Calculated properties

Task: estimate the r²SCAN+rVV10 result for the reaction O-BCl2* + H2O → O-BCl(OH)* + HCl (co-reactant's ligand exchange; following O-H* + BCl3 → O-BCl2* + HCl; the grafted B is bonded to one O of the surface) on hydroxylated α-Al2O3 (0001) with a bridging OH density of 15.3 nm⁻² (1.37 nm² surface cell) (remark: not checked against measurements).
Answer: E(pre-reaction complex) − E(surface) − E(gas-phase reactant) -0.72 eV, reaction energy with reactants and products at infinite separation -0.65 eV, E(separated products) − E(separated reactants) at the best site found -0.74 eV, net energy change for adsorption plus surface reaction, starting from separated reactants and excluding product desorption -1.13 eV and energy of desorption of the volatile reaction product 0.48 eV

Task: estimate the HSE06-D3(BJ)//r²SCAN+rVV10 result for the reaction O-Ni(iPr-amd)* + H2S → O-Ni(SH)* + HiPr-amd (co-reactant's ligand exchange; following O-H* + Ni(iPr-amd)2 → O-Ni(iPr-amd)* + HiPr-amd; the grafted Ni is bonded to one O and one OH of the surface; iPr-amd = N,N'-diisopropylacetamidinato) on hydroxylated (101) surface of α-cristobalite SiO2, 4.9 OH nm⁻², all single silanols (surface cell area 1.63 nm²) (remark: not checked against measurements; the reference surface isn't in its lowest form; the reference surface relaxed to a lower form).
Answer: adsorption energy before reaction, E(adsorbed) − E(separated) -0.54 eV, energy of the separated products relative to the separated reactants 0.15 eV, E_rxn with the gaseous product still adsorbed, relative to the separated reactants -0.81 eV and desorption energy of the volatile product 0.96 eV

Task: estimate the rev-vdW-DF2//r²SCAN+rVV10 result for the etch step (*N)SiCl3 + Cl2(g) → *NCl + SiCl4(g) (Cl2 breaking the last Si-N back bond; once the site has reacted with 2 HCl) on β-Si3N4(0001) with 6.0 Cl and 6.0 NH per nm² (1.50 nm² cell) (remark: not checked against measurements; includes the strain of a crowded layer).
Answer: E_ads = E(surface + reactant) − E(surface) − E(reactant) -0.22 eV, ΔE_rxn with reactants and products at infinite separation -0.74 eV, energy of reaction from infinitely separated reactants to surface-bound products prior to desorption -1.08 eV and E_des of the gaseous product 0.34 eV

Task: estimate the HSE06-D3(BJ)//r²SCAN+rVV10 result for the ligand transfer F* + AlCl2(CH3) → Cl* + AlFCl(CH3), which hands Cl to a top Li atom (originally bonded to 5 F) on (100) surface of LiF (surface unit cell of 1.18 nm²) (remark: not checked against measurements).
Answer: E_ads of the reactant prior to reaction (more negative = stronger binding) -1.89 eV, ΔE (separated reactants → separated products) -0.07 eV, energy change from the separated reactants to the products as adsorbed, desorption not included -1.90 eV and energy to desorb the gaseous product 1.83 eV

Task: estimate the r²SCAN+rVV10 result for the reaction SiF4(g) → SiF3* + F* (dissociative adsorption; the two halves go to the two atoms of one dimer) at whichever two nearby dimer atoms give the lowest path (bare Ge and bare Ge) on clean Ge(001) 2×1 (surface cell area 2.56 nm²) (remark: not checked against measurements).
Answer: adsorption energy before reaction, E(adsorbed) − E(separated) -0.31 eV and reaction energy relative to the separated reactants -0.48 eV

Q: What does rev-vdW-DF2//r²SCAN+rVV10 give for the reaction N-H* + Ti(NMe2)4 → N-Ti(NMe2)3* + HNMe2 (first ligand exchange) on NH2-functionalized Si(100)-(2×1) with one NH2/H pair on each dimer, identically oriented throughout the row (1.18 nm² surface cell) (remark: not checked against measurements)?
A: The E(pre-reaction complex) − E(surface) − E(gas-phase reactant) is -0.66 eV, the reaction energy with reactants and products at infinite separation is -0.50 eV, the net energy change for adsorption plus surface reaction, starting from separated reactants and excluding product desorption is -0.54 eV and the energy of desorption of the volatile reaction product is 0.04 eV.

Task: estimate the rev-vdW-DF2//r²SCAN+rVV10 result for the ligand transfer F* + BCl3 → Cl* + BFCl2, which hands Cl to a top Mg atom (originally bonded to 5 F; already with 1 Cl in place of as many F) on (110) surface of MgF2 (surface unit cell of 1.58 nm²) (remark: not checked against measurements).
Answer: E_ads of the reactant prior to reaction (more negative = stronger binding) -0.78 eV and energy change from the separated reactants to the products as adsorbed, desorption not included -0.10 eV

Task: estimate the rev-vdW-DF2//r²SCAN+rVV10 result for the ligand transfer F* + Zn(CH3)2 → CH3* + ZnF(CH3), which hands CH3 to a top Zr atom (originally bonded to 6 F) on β-phase ZrF4(-111) (surface unit cell of 1.80 nm²) (remark: not checked against measurements).
Answer: E_ads of the reactant prior to reaction (more negative = stronger binding) -0.39 eV, ΔE (separated reactants → separated products) 1.33 eV, energy change from the separated reactants to the products as adsorbed, desorption not included 0.39 eV and energy to desorb the gaseous product 0.93 eV

Task: estimate the r²SCAN+rVV10 result for the etch step *GaF + HCl(g) → *GaF-Cl + H (on 1 N), where Cl is shared with Ga (HCl splitting its H-Cl bond) on GaN(0001) at θ(F) = 0.75 ML with respect to top-layer Ga (initial first coordination shell of one Ga: F at 1.77 Å and N at 1.95, 1.97, 1.97 Å, in-plane cell area 1.05 nm²) (remark: not checked against measurements; the polar slab has an unscreened field).
Answer: E_ads of the reactant prior to reaction (more negative = stronger binding) -0.20 eV

Q: What does HSE06-D3(BJ)//r²SCAN+rVV10 with a CCSD(T) cluster correction give for the reaction H(g) + CH3* → CH4(g) (abstraction by a radical) at a surface Si atom on otherwise hydrogen-covered 4H-SiC(11-20) (C-H at a neighbouring site, 1.07 nm² periodic surface cell) (remark: not checked against measurements)?
A: The adsorption energy before reaction, E(adsorbed) − E(separated) is -0.01 eV, the energy of the separated products relative to the separated reactants is -0.86 eV, the E_rxn with the gaseous product still adsorbed, relative to the separated reactants is -1.02 eV and the desorption energy of the volatile product is 0.15 eV.

Q: What does ωB97M-V//r²SCAN+rVV10 give for the reaction O-H* + ZrCp(NMe2)3 → O-Zr(C5H5)(NMe2)2* + HNMe2 (first ligand exchange) on monoclinic HfO2(-111), hydroxylated with 2.3 nm⁻² terminal OH, 2.3 nm⁻² bridging OH and 2.3 nm⁻² H2O (surface cell area 1.31 nm²) (remark: not checked against measurements)?
A: The adsorption energy before reaction, E(adsorbed) − E(separated) is -1.15 eV, the energy of the separated products relative to the separated reactants is -1.81 eV and the E_rxn with the gaseous product still adsorbed, relative to the separated reactants is -1.43 eV.

Task: estimate the ωB97M-V//r²SCAN+rVV10 result for the reaction OH* + tBuOH → OtBu* + H2O (surface group's replacement) on hydroxylated hexagonal La2O3(0001) surface with 10.0 OH/nm² (surface cell area 1.20 nm²) (remark: not checked against measurements).
Answer: adsorption energy before reaction, E(adsorbed) − E(separated) -1.12 eV

Task: estimate the HSE06-D3(BJ)//r²SCAN+rVV10 result for the etch step *ZnF + HF(g) → *ZnF-F + H (on 1 O), where F is shared with Zn and Zn (HF splitting its H-F bond) on wurtzite-structure ZnO(0001) fluorinated with 5.6 bridging F/nm² (Zn site with starting neighbours O 1.93 Å, O 1.93 Å, O 1.94 Å, F 2.07 Å, cell area 1.08 nm²) (remark: not checked against measurements; the polar slab has an unscreened field).
Answer: E_ads = E(surface + reactant) − E(surface) − E(reactant) -0.94 eV and reaction energy from separated reactants to product -0.12 eV

Task: estimate the HSE06-D3(BJ)//r²SCAN+rVV10 result for the reaction Bi(CH3)3(g) → Bi(CH3)2* + CH3* (dissociative adsorption; Bi(CH3)2 goes to the As atom and CH3 to the In atom) at two bonded surface atoms (bare In and bare As) on clean InAs(110) (1.57 nm² cell) (remark: not checked against measurements).
Answer: adsorption energy before reaction, E(adsorbed) − E(separated) -1.10 eV and reaction energy relative to the separated reactants -1.55 eV

Task: estimate the HSE06-D3(BJ)//r²SCAN+rVV10 result for the reaction H2(g) + Cl* → H* + HCl(g) (exchange with a surface group; the molecule's H atom bonds to the surface group's Cl atom, and the rest of the molecule stays on the surface) at a surface Ga atom on GaSb (110) surface, otherwise clean (Sb-H at a neighbouring site, 1.58 nm² periodic surface cell) (remark: not checked against measurements).
Answer: adsorption energy before reaction, E(adsorbed) − E(separated) -0.13 eV, energy of the separated products relative to the separated reactants 1.15 eV, E_rxn with the gaseous product still adsorbed, relative to the separated reactants 0.58 eV and desorption energy of the volatile product 0.57 eV

Q: What does r²SCAN+rVV10 give for the reaction O-ZnMe* + H2O → O-Zn(OH)* + CH4 (co-reactant's ligand exchange; following O-H* + ZnMe2 → O-ZnMe* + CH4; the grafted Zn is bonded to one O and one OH of the surface) on hydroxylated rutile SnO2(110) with 4.7 on-top OH and 4.7 bridging OH per square nanometre (surface cell area 1.29 nm²) (remark: not checked against measurements; sensitive to the slab's thickness)?
A: The adsorption energy before reaction, E(adsorbed) − E(separated) is -0.91 eV and the energy of the separated products relative to the separated reactants, at the best site found is -0.52 eV.